DFT results

At the r2SCAN meta-GGA level, CaMgSe₂ (P4/mmm, no. 123) (-1.5% (100) biaxial strain) shows a theoretical band gap of 1.88 eV. According to HSE06 hybrid DFT, In2Ga3BP6 (Pmm2) has a theoretical band gap of 1.16 eV.